DFT results

Sr3PbNiO6 (space group No. 167) / r2SCAN+U and HSE06 / static k value 14